DFT results

crystal & symmetry & case & theory & remark & result \\
\hline
KNaLi2Te2 & Pccm & 2 + 2 superlattice & DFT (LDA) & - & cell volume per atom 26 A^3/atom \\
Zr2MoWGe4Si4 & Pmc21 & 2 + 2 superlattice & DFT-r2SCAN & - & formation energy per atom -0.2 eV atom⁻¹ \\
ZnSnSe₂ & - & nanosheet, two monolayers in the same orientation, selenium above zinc & HSE03 & doubtful & EA 5.5 eV \\
trigonal SnCoCuMn₂Ge & P3m1, #156 & superlattice period 2 + 2 & DFT-PBE & - & density ρ 8.169 g/cm^3; average nearest-neighbour interatomic distance 2.533 angstrom; unit-cell edge length a 4.254 angstrom; cell parameter along the c axis 10.99 angstrom; average distance d_avg from Ge to the 11 nearest atoms 2.652 angstrom; average distance d_avg from Sn to the 11 nearest atoms 2.772 angstrom \\
tetragonal CuPt₂Fe & P4/mmm, #123 & - & DFT-PBE & not the ground state & cell volume per atom 14 A^3/atom \\
cubic ZnCoRuSi & F4̄3m, #216 & - & DFT-r2SCAN & - & average DOS within approximately ±0.4 eV of the Fermi level 0.373 states/eV per atom \\
TaNbAsP & Pmm2 & 1 + 1 superlattice & PET-OMat-S (machine-learned potential) & - & bulk modulus 181 GPa \\
orthorhombic Pb₂Si₂CGe₃ & Pmm2, #25 & - & DFT (LDA) & doubtful: it includes the strain energy of another functional's geometry & formation energy per atom 0.4 eV atom⁻¹ \\
GeC & - & nanosheet, parallel-stacked bilayer, C on top of C & DFT-HSE06 & - & calculated min. direct gap 2.141 eV \\
tetragonal PbSnGeSi & P4̄m2, #115 & superlattice period 4 + 4 & SevenNet-0 (machine-learned potential) & - & formation energy per atom 0.3 eV atom⁻¹ \\
hexagonal Cu₂MgSi & P6₃/mmc, #194 & - & DFT-PBE & - & density ρ 5.144 g/cm^3; average nearest-neighbour interatomic distance 2.418 angstrom; unit-cell edge length a 4.336 angstrom; cell parameter along the c axis 7.117 angstrom; average distance d_avg from Si to the 14 nearest atoms 2.843 angstrom \\
WSeTe & - & sheet, two layers, turned 180°, Te over a hollow & PBE+D3(BJ) & doubtful & IP 5.2 eV \\
tetragonal Ni₂PdFe & P4/mmm, #123 & - & MACE-MPA-0 (machine-learned potential) & - & bulk modulus 186 GPa \\
monoclinic SnZrS₄ & C2/m, #12 & - & PBE+D3(BJ) & - & average DOS within approximately ±0.4 eV of the Fermi level 0.117 states/eV per atom \\
triclinic Pd₂PtNiSi₄ & P1̄, #2 & superlattice period 2 + 2 & MACE-MPA-0 (machine-learned potential) & - & bulk modulus 159 GPa \\
2H-GaCuO₂ & P6₃/mmc, #194 & - & DFT-PBEsol & - & conduction-band effective mass 0.47 m_0 \\
MoSeTe & - & nanosheet & vdW-DF & doubtful & EA 4.7 eV \\
CdMgZn2S4 & P-42m & - & PET-MAD-S 1.6 (machine-learned potential) & - & Hill shear modulus 24.86 GPa; Hill-averaged Young's modulus 66.35 GPa; second-order elastic constant C11 84.80 GPa; second-order elastic constant C12 56.61 GPa; second-order elastic constant C13 57.27 GPa; second-order elastic constant C33 89.94 GPa \\
trigonal GaAlAs₂ & P3m1, #156 & superlattice period 2 + 2 & SevenNet-0+D3(BJ) (machine-learned potential) & - & cell volume per atom 23 A^3/atom \\
TaS₂ & - & nanosheet, double layer, interlayer rotation 180°, S at the Ta top site & rev-vdW-DF2 & - & vacuum work function 6.1 eV \\
trigonal VZrHfN₃ & P3m1, #156 & - & DFT-PBE & doubtful & formation energy per atom -1.4 eV atom⁻¹ \\
hexagonal VTa₂N₃ & P6̄, #174 & - & DFT-PBEsol & - & calculated VBM–CBM gap 0.0 eV \\
orthorhombic Al₄V₂ScHfSb₄ & C222, #21 & superlattice period 1 + 1 & DFT-r2SCAN & doubtful: it includes the strain energy of another functional's geometry & formation energy per atom -0.1 eV atom⁻¹ \\
LaY2AlO6 & R3 & - & DFT-PBE & doubtful: it includes the strain energy of another functional's geometry & formation energy per atom -3.2 eV atom⁻¹ \\